First-principles data

crystal; symmetry; method; remark; bulk modulus [GPa]
InCuTi2; P4/mmm; HSE12s; -; 103
CoCr3Nb2; R-3m; r²SCAN; -; 242
Ga2Ru; Fddd; r²SCAN; -; 181
Ag2KCs3P2; Pm; GGA-PBEsol; -; 21
AlGa3In2NP5; Cm; GGA-PBEsol; -; 84
NiMnFe; I4mm; GGA-PBEsol; doubtful; 219
GaZnTiHf; I-4m2; PET-OMAD-S (machine-learned potential); -; 115
In2Si2O7; C2/m; r²SCAN; -; 171